Relaxed structures from a DFT study of the aqueous oxidation of the Si-H bond of Si(SiH3)F2-H (a cluster model of silicon) by H2O2 with HF; 3 further explicit waters, its parts already together, multistep oxidation

They can include metastable forms and fragments. Learned potentials proposed many of the starting structures.

The reactants' complex (3 F, 13 H, 5 O and 2 Si atoms, singlet), relaxed in B3LYP-D4 in a continuum of water:
23
pbc="F F F"
F 1.627 -2.018 2.439
Si 1.277 -1.421 0.955
F 0.112 -0.347 1.33
Si 0.463 -3.226 -0.301
H 2.5 -0.693 0.585
O 1.702 0.623 -1.841
O 0.873 -0.484 -1.447
F -1.512 0.44 -2.067
O 1.062 2.474 0.069
O -1.603 2.114 -0.405
O -2.453 0.871 1.825
H 0.117 -4.349 0.607
H -0.746 -2.813 -1.054
H 1.521 -3.668 -1.242
H -0.657 2.317 -0.189
H 1.419 3.362 -0.092
H -0.041 -0.198 -1.721
H 1.342 2.244 0.97
H 1.533 1.296 -1.129
H -1.729 0.226 1.896
H -1.978 1.696 0.42
H -1.576 1.219 -1.304
H -3.253 0.336 1.697

The products' complex (3 F, 13 H, 5 O and 2 Si atoms, singlet), relaxed in B3LYP-D4 in a continuum of water:
23
pbc="F F F"
F 1.724 0.414 1.184
Si 0.423 1.197 0.355
F -0.933 1.924 -0.49
Si 1.129 3.348 0.965
H 0.385 0.67 -1.848
O -2.691 0.055 -1.512
O 0.893 0.407 -1.064
F -0.647 0.349 1.274
O 1.866 -2.305 1.384
O -1.758 -2.406 -0.863
O 0.766 -2.199 -0.937
H 1.394 4.152 -0.26
H 0.053 4.043 1.725
H 2.361 3.365 1.797
H -0.268 -2.331 -0.879
H -2.138 0.771 -1.135
H -3.586 0.226 -1.181
H -2.076 -2.627 0.027
H -2.123 -1.501 -1.059
H 1.311 -2.646 2.103
H 1.861 -1.328 1.491
H 0.887 -1.201 -1.066
H 1.165 -2.377 -0.01

An intermediate (3 F, 13 H, 5 O and 2 Si atoms, singlet), relaxed in B3LYP-D4 in a continuum of water:
23
pbc="F F F"
F -1.099 0.84 -1.482
Si -1.185 -0.824 -1.42
F -2.509 -0.667 -0.259
Si 0.038 -2.021 0.198
H -2.107 -1.416 -2.412
O -1.541 0.802 2.684
O -2.821 0.383 2.185
F 0.141 -0.893 -2.575
O 2.467 0.296 -1.906
O -0.046 2.061 0.742
O 2.266 1.213 0.441
H -0.549 -3.386 0.323
H -0.052 -1.385 1.54
H 1.479 -2.184 -0.135
H 1.262 1.554 0.61
H -2.623 0.044 1.276
H -1.144 -0.024 3.022
H -0.502 1.799 -0.083
H -0.546 1.602 1.46
H 1.629 -0.125 -2.209
H 2.644 1.011 -2.537
H 2.461 0.495 1.069
H 2.338 0.824 -0.527

The products' complex (3 F, 13 H, 5 O and 2 Si atoms, singlet), relaxed in B3LYP-D4 in a continuum of water:
23
pbc="F F F"
F 1.414 -0.155 -0.67
Si 1.292 1.487 -0.114
F 2.374 1.921 -1.277
Si 1.967 0.902 2.056
H -1.448 0.572 0.559
O -1.969 -0.074 1.088
O -1.825 -1.937 -0.669
F 1.174 3.136 0.383
O -0.331 1.486 -0.601
O -1.424 -0.184 -2.493
O 0.584 -2.666 -0.185
H 0.959 1.369 3.048
H 2.158 -0.559 2.262
H 3.252 1.575 2.397
H 0.724 -2.936 0.736
H -1.994 -1.264 0.087
H -2.832 0.344 1.235
H -0.769 -0.424 -3.167
H -1.689 -1.326 -1.488
H -0.971 0.469 -1.902
H -0.746 2.361 -0.557
H -0.893 -2.322 -0.464
H 0.992 -1.775 -0.264

An intermediate (3 F, 13 H, 5 O and 2 Si atoms, singlet), relaxed in B3LYP-D4 in a continuum of water:
23
pbc="F F F"
F -3.271 1.576 -0.24
Si -1.99 0.433 -0.158
F -0.875 1.679 -0.13
Si -2.447 -0.39 -2.319
H -2.462 -0.068 1.16
O -0.658 -0.796 0.158
O 0.327 -0.861 -0.905
F 2.711 -0.861 2.319
O 0.437 -1.459 2.437
O 1.686 2.559 0.316
O 2.53 0.19 0.011
H -3.907 -0.333 -2.61
H -2.01 -1.797 -2.532
H -1.773 0.448 -3.352
H 0.01 -1.206 1.556
H 1.71 -0.274 -0.365
H 1.973 3.176 -0.376
H 0.327 -2.419 2.533
H 1.651 -1.169 2.398
H 0.733 2.404 0.152
H 0.357 -1.813 -1.115
H 2.685 -0.204 0.929
H 2.256 1.185 0.134
